First-principles data

1. Mg2P2Se6 [C2/m]: r2SCAN+rVV10 mass density 4.03 g cm⁻³, energy above the convex hull of competing phases -93 meV atom⁻¹, atomisation energy per atom 3.42 eV per atom
2. triclinic ZnNi9O10 (zinc nickel oxide) [P-1, no. 2]: r2SCAN+U+rVV10 shear modulus of elasticity 106 GPa, Young's modulus of elasticity 273 GPa